According to HLE16, zincblende beryllium sulphide has a mean electronic relative permittivity of 4.493, a long-wavelength refractive index (mean over directions) of 2.120 and a birefringence (extraordinary less ordinary index) of 0.000.